First-principles data

crystal  symmetry  theory  result
Ba8 P2 Pd1  C2/m  r2SCAN  cohesion energy 3.09 eV/atom; density of states at the Fermi level 0.39 per eV per atom; γ$_{bare}$ 10.1 mJ/(mol K²); crystal density 3.76 g/cc
K2 Mg1 Pa1 S4  P2/m  r²SCAN+rVV10  cohesion energy 4.59 eV/atom; crystal density 3.85 g/cc
Ca1 Sr2 Zn1  P4mm  r2SCAN  cohesion energy 1.88 eV/atom; density of states at the Fermi level 0.55 per eV per atom; γ$_{bare}$ 5.16 mJ/(mol K²)
PuNF  P4/nmm  r2SCAN  cohesion energy 5.66 eV/atom; crystal density 10.81 g/cc
Mg1 Na2 Pa1 Se4  P2/m  r²SCAN+rVV10  cohesion energy 4.25 eV/atom; crystal density 5.20 g/cc
Ga1 La1 Sr1  Cmcm  r2SCAN  cohesion energy 3.28 eV/atom; density of states at the Fermi level 0.63 per eV per atom; γ$_{bare}$ 4.47 mJ/(mol K²); crystal density 4.43 g/cc
Np2 O7 Rb2 Tl1  C2  r2SCAN  cohesion energy 5.31 eV/atom; crystal density 7.52 g/cc
CoFeCr4S8  F-43m  r2SCAN  cohesion energy 4.29 eV/atom; crystal density 3.92 g/cc
La4C2S  C2/m  r²SCAN+rVV10  cohesion energy 5.92 eV/atom; density of states at the Fermi level 0.36 per eV per atom; γ$_{bare}$ 5.95 mJ/(mol K²); crystal density 5.68 g/cc
SrLa2Y  R-3m  r2SCAN  cohesion energy 3.37 eV/atom; density of states at the Fermi level 1.09 per eV per atom; γ$_{bare}$ 10.28 mJ/(mol K²); crystal density 4.61 g/cc
Cs1 S2 U1  P6$_3$/mmc  r²SCAN+rVV10  cohesion energy 5.00 eV/atom; density of states at the Fermi level 0.17 per eV per atom; γ$_{bare}$ 1.64 mJ/(mol K²); crystal density 6.04 g/cc
Ba2N  C2/m  r²SCAN+rVV10  cohesion energy 3.73 eV/atom; density of states at the Fermi level 0.23 per eV per atom; γ$_{bare}$ 1.59 mJ/(mol K²); crystal density 4.67 g/cc
B1 Ca1 La1  Cmcm  r2SCAN  cohesion energy 4.25 eV/atom; density of states at the Fermi level 0.80 per eV per atom; γ$_{bare}$ 5.64 mJ/(mol K²); crystal density 3.74 g/cc
Bi1 N2 Np2  I4/mmm  r2SCAN  cohesion energy 5.50 eV/atom; density of states at the Fermi level 0.54 per eV per atom; γ$_{bare}$ 6.30 mJ/(mol K²); crystal density 11.47 g/cc
Bi1 Cu2 Np1 O2 S2  P4mm  r2SCAN  cohesion energy 4.66 eV/atom; crystal density 8.66 g/cc
Ag1 Ba3 S9 U2  P3m1  r²SCAN+rVV10  cohesion energy 5.04 eV/atom; crystal density 5.33 g/cc
Ba4 Rh1  P2/m  r²SCAN+rVV10  cohesion energy 3.12 eV/atom; density of states at the Fermi level 0.77 per eV per atom; γ$_{bare}$ 9.05 mJ/(mol K²); crystal density 4.31 g/cc
Bi1 Ce1 K2 Te4  P2/m  r²SCAN+rVV10  cohesion energy 3.53 eV/atom; crystal density 5.25 g/cc
Ba2CuGa  Cm  r²SCAN+rVV10  cohesion energy 3.15 eV/atom; density of states at the Fermi level 0.60 per eV per atom; γ$_{bare}$ 5.68 mJ/(mol K²); crystal density 4.54 g/cc
Na2PaGeTe4  P2/m  r²SCAN+rVV10  cohesion energy 3.75 eV/atom; crystal density 5.77 g/cc
Li1 Np2 Se6 Tl3  C2/m  r²SCAN+rVV10  cohesion energy 4.08 eV/atom; crystal density 7.68 g/cc
Ba5Sr2  C2/m  r2SCAN  cohesion energy 2.00 eV/atom; density of states at the Fermi level 0.92 per eV per atom; γ$_{bare}$ 15.12 mJ/(mol K²); crystal density 3.25 g/cc
barium monofluoride (BaF)  I-43m  r2SCAN  cohesion energy 4.54 eV/atom; density of states at the Fermi level 0.04 per eV per atom; γ$_{bare}$ 0.20 mJ/(mol K²); crystal density 3.79 g/cc
Cu2 La1 O4  I4$_1$/a  r2SCAN  cohesion energy 5.15 eV/atom
Ba2 Ca3 Mg2  Cmmm  r2SCAN  cohesion energy 1.98 eV/atom; density of states at the Fermi level 0.98 per eV per atom; γ$_{bare}$ 16.24 mJ/(mol K²); crystal density 2.46 g/cc
C1 N4 Pu2  P-3m1  r2SCAN  cohesion energy 5.84 eV/atom; crystal density 9.03 g/cc
Na4 Pu3 S8 Ti1  C2/m  r2SCAN  cohesion energy 4.47 eV/atom; crystal density 5.19 g/cc
Ca3 Co2 La4  C2/m  r2SCAN  cohesion energy 3.44 eV/atom; density of states at the Fermi level 0.75 per eV per atom; γ$_{bare}$ 16.02 mJ/(mol K²); crystal density 4.10 g/cc